First-principles data

Q: What does DFT (PBE) give for tetragonal FeRu (space group P4/mmm) (+0.5% uniaxial strain along [100]) (remark: doubtful)?
A: The electronic DOS in a window of about ±0.2 eV centered on the Fermi energy is 1.419 states/eV per atom, the Fermi velocity averaged over the Fermi surface is 4.272 10⁵ m/s, the E_strain is 0.378 meV/atom and the uniaxial stress (tension positive) is 2.159 GPa.

Q: What does DFT (PBE) give for tetragonal BaCo2As2 (space group I4/mmm)?
A: The electronic DOS in a window of about ±0.2 eV centered on the Fermi energy is 0.895 states/eV per atom, the DOS spin polarization near E_F is 19.77 % and the highest spin moment of any atom is 0.178 μB.

Q: What does r²SCAN+rVV10 give for trigonal TaWSe3Te (space group P3m1)?
A: The electronic DOS in a window of about ±0.2 eV centered on the Fermi energy is 0.489 states/eV per atom.

Task: estimate the DFT (PBE) result for tetragonal RuPt2Ni (space group P4/mmm) (-2.4% uniaxial strain along [110]).
Answer: electronic DOS in a window of about ±0.2 eV centered on the Fermi energy 1.589 states/eV per atom, E_strain 10.08 meV/atom and uniaxial stress (tension positive) -9.957 GPa

Q: What does PBEsol+SOC give for Mg4P2Se (space group P4/mmm)?
A: The electronic DOS in a window of about ±0.2 eV centered on the Fermi energy is 0.431 states/eV per atom.

Q: What does DFT (PBE) give for orthorhombic FeCoPdMn (space group Pmmm)?
A: The electronic DOS in a window of about ±0.2 eV centered on the Fermi energy is 1.439 states/eV per atom, the Fermi velocity averaged over the Fermi surface is 2.674 10⁵ m/s, the DOS spin polarization near E_F is -15.61 % and the highest spin moment of any atom is 2.920 μB.

Task: estimate the DFT (PBEsol) result for a nanosheet of Hf2Te2P (on the lattice of Ti2Te2P).
Answer: electronic DOS in a window of about ±0.2 eV centered on the Fermi energy 0.487 states/eV per atom

Task: estimate the DFT (PBEsol) result for tetragonal erbium orthoniobate (space group I-4m2) (+2% biaxial strain in the (001) plane, other dimensions held) (remark: doubtful: the average over energy may be far from the value at the Fermi level itself, and can even change the other way).
Answer: electronic DOS in a window of about ±0.2 eV centered on the Fermi energy 1.060 states/eV per atom